As_2O≡Ga• near Al2O3 on cation-terminated In0.5Ga0.5As(001), 0.5 Å into the In0.5Ga0.5As from interface 2, the lower cation-terminated (001) face of In0.5Ga0.5As against Al2O3, total charge 0, reaction: Ga-H + H′2 → Ga-H′ + HH′; HSE06 + transition-state theory with a kT/h prefactor (remark: one path at one site in one model; not checked against measurements); base-10 logarithm of the reverse rate constant (s⁻¹) including zero-point energy at 125 °C 3.9; base-10 logarithm of the reverse rate constant (s⁻¹) including zero-point energy at 400 °C 7.8
zincite (ZnO), Sc_Zn center, net charge +1 per defect, number density 1 x 10^20/cm^3, scattering by free charge carriers excluded; HSE06 (partly with r²SCAN force constants) + T-matrix and Boltzmann transport (remark: the same calculation in r2SCAN missed its lab check on dopants that give free carriers; the defect's scattering is probably a little low; the longest shear waves are probably too slow); mean inverse phonon lifetime at 0.5 THz from defect-induced force-constant changes alone 0.034 ns⁻¹; mean inverse phonon lifetime at 1 THz from defect-induced force-constant changes alone 0.33 ns⁻¹
low-density non-crystalline InGaZnO4 (mass density 4.75 g/cm³), O atom (neighbours Ga at 1.89 Å (which has 4 O), Zn at 2.00 Å (2 O), Zn at 2.13 Å (4 O), In at 2.21 Å (5 O); 2.5 Å from the defect) at an O vacancy (charge 0; the missing O was bonded to 2 In and 1 Zn; nearest metals Zn at 1.6 Å, In at 1.9 Å, In at 2.5 Å, Ga at 3.0 Å and Ga at 3.5 Å); r²SCAN (remark: such values missed their lab check; a learned potential made the glass); ¹⁷O quadrupolar coupling constant C_Q -3.09 MHz; electric field gradient asymmetry parameter 0.34
β-Si3N4, O_N-Mg_Si pair, charge 0, spin 1/2, on the N site with 3 Si at a mean 1.74 Å, about C1 symmetry, nucleus: N with 2 Si at 1.74 Å and 1 Mg at 2.00 Å, with the most spin; HSE; p-orbital spin population in the atom's PAW sphere 0.487 electrons
polar orthorhombic (Pca21) Hf0.5Zr0.5O2 with Be on 3.12% of the cation sites and compensating vacancies on 1.56% of the O sites, (001) film at 0% biaxial strain, one quasi-random Zr16Hf15BeO63 cell, single domain, axis 1 the long one and 3 along the polarization as counted from fluorite; LDA (remark: not checked against measurements); piezoelectric modulus e33 -1.52 C/m2; piezoelectric modulus e31 -1.02 C/m2; piezoelectric modulus e32 -1.49 C/m2; piezoelectric modulus e15 -0.13 C/m2; piezoelectric modulus e24 0.74 C/m2
amorphous SiOCN with 11 at.% H (Si40O40N18C10H14 model), reaction Si-C + NH3 → Si-NH2 + H-C of one molecule with one Si-C bond, local environment of one typical 1.88 Å bond: 2 O, 1 N and 1 C around the attacked Si, 2 H and 2 Si around the departing C, with angles of 106°, 106° and 129° to the bond at the latter; rev-vdW-DF2 on r²SCAN+rVV10 geometries (remark: not checked against measurements; the glass is a bond-switching model); energy of the pre-reaction complex relative to the gas-phase molecule and the bare glass 0.08 eV
Ge–Si oxidation by ClO⁻(aq) in SiGe modeled as the Ge(SiH3)(OH)2-SiH3 cluster, 3 extra explicit H2O, [etchant] = 1 M, multistep oxidation pathway; ωB97M-V/SMD//B3LYP-D4 (remark: this method missed its lab check; ωB97M-V's barriers for Ge and SiGe are far above those from measured etch rates); gas-phase electronic energy component of the Gibbs free energy of activation at 25 °C -120.8 kJ/mol; ΔΔG‡_solv (continuum model, 25 °C) 88.3 kJ/mol; zero-point vibrational energy (ZPVE) contribution to the Gibbs energy of activation at 25 °C 13.3 kJ/mol; thermal enthalpy part of the Gibbs energy barrier at 25 °C -4.3 kJ/mol; −TΔS contribution to ΔG‡ at 25 °C 65.3 kJ/mol
CpH adsorbed on Si-terminated NbSi2(10-12); optB88-vdW//rev-vdW-DF2 (remark: the same calculation in rev-vdW-DF2 missed its lab check on binding energies); free energy of adsorption with harmonic vibrational contributions at 200 °C and 10 Pa 0.07 eV; free energy of adsorption with harmonic vibrational contributions at 300 °C and 10 Pa 0.35 eV; free energy of adsorption with harmonic vibrational contributions at 400 °C and 10 Pa 0.64 eV
CuCl⁻ formation by DEA to CuCl·THF with loss of THF in the gas phase, thf: tetrahydrofuran; B2GP-PLYP-D3(BJ)//ωB97X-D3(BJ) (remark: not checked against measurements); thermochemical onset at 0 K 0.23 eV
Ru(0001), with a quarter layer of O in hcp hollows (2×2), surface O atom (bonded to H and 2 Ru; donating an H bond to O; 0.5 Å above the adsorbate-free surface's top heavy atom) beside reacted MeSO3H (split into CH3O3S (on Ru) and H (on O)), coverage 0.99 per nm²; RPBE ΔSCF on r²SCAN+rVV10 geometries (remark: its lab check passed, but had no case like this; other products may be lower); BE(O 1s) relative to the Fermi edge with single-line experimental calibration 530.68 eV
isolated neutral S–Ti atom pair, unrestricted formalism, lowest electronic state obtained; scalar-relativistic r²SCAN; twice the total spin projection (2S_z) at 0.45 Å 0.00; twice the total spin projection (2S_z) at 0.6 Å 4; twice the total spin projection (2S_z) at 0.8 Å 4; twice the total spin projection (2S_z) at 0.9 Å 4; twice the total spin projection (2S_z) at 1 Å 4; twice the total spin projection (2S_z) at 1.1 Å 2
the aqueous cleavage of the Si-Ge bond of Si(GeH3)(OH)2-GeH3 (a cluster model of SiGe) by OH⁻ with N(CH3)4⁺, 3 further explicit waters, etchant at 1 mol/L, its parts already together, associative path; LC-ωPBE-D3(BJ)/SMD//B3LYP-D4 (remark: this method missed its lab check); Gibbs free energy change from the separated reactants to the product complex at 25 °C -108.6 kJ/mol
non-crystalline Ga2O3, Ga atom (bonded to 4 O at 1.81 to 1.93 Å) (the lower in coupling of 2 such), quenched, defect-free, sample ID 2; r²SCAN with semicore states (remark: such values missed their lab check; a learned potential made the glass; the sign means little, as η is near 1); ⁷¹Ga quadrupolar coupling constant C_Q -21.9 MHz
Rh/Ir(110) (single adatom); GGA-PBEsol (remark: the same calculation in r2SCAN+rVV10 missed its lab check on metal adatoms); adatom adsorption energy E_ads (gas-phase atom as zero, negative if bound) -6.542 eV
hcp Re, geometry optimized at the r²SCAN level; HSE06 + Boltzmann transport with a constant relaxation time (remark: the same calculation in r2SCAN missed its lab check on Hall coefficients for a constant mean free path; the lattice has imaginary phonons at 295 K in one or more functionals); low-field ordinary Hall constant at 295 K for a field applied along the a direction (positive if hole-like) 0.959 ×10⁻¹⁰ m³/C; ordinary part of the weak-field Hall coefficient at 295 K for H//c (R_H < 0 if electron-like) 2.17 ×10⁻¹⁰ m³/C; 295 K ordinary Hall coeff. (low field, avg. over directions, − for electrons, + for holes) 1.36 ×10⁻¹⁰ m³/C
interstitial O in amorphous Ga-Zn oxide (Ga:Zn = 2:1), at a site where it rests at charge 0 as a peroxide ion, with O bonded to Ga at 1.86 Å, Ga at 1.92 Å, and O bonded to Ga at 2.04 Å, Zn at 2.11 Å, Fermi level at the conduction band minimum, against ½O2; HSE06 (relaxed in HSE06) (remark: a learned potential made the glass; not checked against measurements, and a related check on crystals missed; one site in one model; a lower form of another sort isn't counted); ΔE_f (charge -1) -0.35 eV
wurtzite AlN with Sb on 4.17% of the cation sites, stress-free, one quasi-random Al46Sb2N48 cell; r²SCAN+rVV10; longitudinal acoustic velocity along c (open circuit) 10.37 km/s
Ni3AuSi6 [R-3m, rhombohedral], geometry optimized at the r²SCAN level; r²SCAN + Boltzmann transport with a constant relaxation time (remark: this method missed its lab check on Hall coefficients for a constant mean free path; so anisotropic that a polycrystal's value can lie far from the mean); low-field ordinary Hall constant at 295 K for a field applied along the a direction (positive if hole-like) 4.26 ×10⁻¹⁰ m³/C; ordinary part of the weak-field Hall coefficient at 295 K for H//c (R_H < 0 if electron-like) 2.85 ×10⁻¹⁰ m³/C; 295 K ordinary Hall coeff. (low field, avg. over directions, − for electrons, + for holes) 3.79 ×10⁻¹⁰ m³/C
tetragonal (P42/nmc) HfO2 with Al on 12.5% of the cation sites and compensating vacancies on 3.12% of the O sites, with the dopants filling adjacent cation planes in turn, normal to the polar phase's a axis, stress-free, Hf28Al4O62 cell; r²SCAN+rVV10 (remark: this method missed its lab check; the tetragonal cell is distorted, and is tetragonal only on average; the cell is held, and may deform if free); one third of the trace of the static dielectric tensor at fixed strain 28.1; smallest principal component of the clamped static dielectric tensor 18.5; intermediate principal value of the clamped static dielectric tensor 30.1; highest principal component of the static clamped-strain permittivity 35.8
Si0.5Ge0.5(100)-(2×1), with one Cl on each dimer atom, etch step (*Si)SiCl3 + Cl(g) → *Si• + SiCl4(g) (Cl• breaking the last Si-Si back bond; once the site has reacted with 2 Cl2), 1.22 nm² cell; rev-vdW-DF2//r²SCAN+rVV10 (remark: r2SCAN+rVV10 missed its lab check on barriers; includes the strain of a crowded layer; one random arrangement of the alloy; other bonds change too; semilocal DFT tends to lower or remove radicals' barriers); reverse activation barrier relative to the adsorbed products 4.20 eV
Pt [Fm-3m, cubic], unsupported (111) film with a thickness of 0.68 nm, made, 3 monolayers; GGA-PBEsol (remark: this method missed its lab check on elements' work functions); work function Φ 5.93 eV
Co substituting for Al at the (101)[010] symmetric tilt grain boundary in θ-CuAl2, 1.08 solute atoms per nm²; GGA-PBEsol (remark: not checked against measurements; a lower structure of the clean boundary exists); segregation energy relative to the equivalent site in bulk CuAl2 (negative if bound), most stable site -1.00 eV
zinc-blende BN, W_i center; G0W0 from r²SCAN + r²SCAN relaxation energies (remark: a lower state may be missing; not converged with the cell's size; spin-orbit coupling matters here, and is left out; less sure for a partly filled d or f shell; the host's gap may be too narrow; not checked against measurements); E(0/+) - E_VBM 2.86 eV
CH3CHCH3(ads) → CH3CCH3(ads) + H(ads) on Al-terminated γ-TiAl(110); r²SCAN+rVV10//rev-vdW-DF2 (remark: not checked against measurements; the slab's lower magnetic state isn't used); energy change of the surface reaction, each species adsorbed on its own 0.14 eV
gaseous AlMe(tBu), name: (tert-butyl)(methyl)aluminium; PBE0-D3(BJ)//ωB97X-D3(BJ) (remark: not checked against measurements); vertical IP 6.77 eV; vertical electron affinity 0.61 eV; adiabatic electron affinity (EA_a) 0.92 eV; vertical detachment energy (VDE) of the anion 1.14 eV
methylated a-SiO2 slab modeling SiOCH, bearing 2.8 Si-CH3 groups and 1.4 OH groups per nm², RuO4 adsorbed, 1.45 nm² surface unit cell; transition-state theory on r²SCAN+rVV10 (remark: not checked against measurements; a lower, reacted state exists; one patch of a glass that a learned potential made; the slab may have a lower form); activation energy of non-dissociative desorption at 250 °C (Arrhenius) 0.49 eV; lg(A/s⁻¹) for desorption of the undissociated molecule, T = 250 °C 15.4; lg(k_des/s⁻¹), molecular desorption, T = 150 °C 9.5; lg(k_des/s⁻¹), molecular desorption, T = 250 °C 10.7; lg(k_des/s⁻¹), molecular desorption, T = 350 °C 11.4; lg(k_des/s⁻¹), molecular desorption, T = 450 °C 11.9
one Ni atom on suspended single-layer 1H-WSe2 with a vacancy cluster of one W plus its six nearest-neighbour Se atoms, at its adsorption site; r²SCAN+rVV10 (remark: this method missed its lab check); magnitude of z relative to the sheet midplane 0.00 Å
HF adsorbed on GaN(10-10) carrying a single NH2 on every top-layer Ga and a single H on every top-layer N, adsorbed without dissociation, 1.01/nm²; HSE06-D3//r²SCAN+rVV10 (remark: not checked against measurements; at best metastable, as a reacted form is lower in r2SCAN+rVV10); adsorption energy (negative if bound) -0.57 eV
isolated neutral Zn–Rh atom pair, energies in the center-of-mass system, collision at zero impact parameter, lowest state found; scalar-relativistic ωB97M-V (remark: not checked against measurements); minimum interatomic separation R_min in a collision at 1000 eV 0.613 Å; minimum interatomic separation R_min in a collision at 3000 eV 0.4418 Å
a-In-Zn-O (cation ratio In:Zn = 1:2), Zn atom (bonded to 4 O; 3.03 Å from the defect) at an O vacancy (charge +2; the missing O was bonded to 4 In; nearest metals In at 2.4 Å, In at 2.4 Å, In at 2.5 Å, In at 2.7 Å and Zn at 3.0 Å); HSE06 on r²SCAN geometries (remark: such values missed their lab check; a learned potential made the glass; the structure isn't a minimum in HSE06); ⁶⁷Zn C_Q -29.6 MHz
gas-phase dissociation P(tBu)Cl2 → PCl2 + tBu; r²SCAN-D4//ωB97X-D3(BJ) (remark: not checked against measurements); D_0 2.39 eV
TiO2 with a rutile-type crystal structure, (100) film at 0% biaxial strain, space group P42/mnm, the ideal rutile cell's axes; PBEsol on r²SCAN+rVV10 geometries (remark: this method missed its lab check); optical dielectric constant ε_opt (E ∥ a) 7.40; ε_∞ (E ∥ b) 7.40; ε^∞_cc 8.85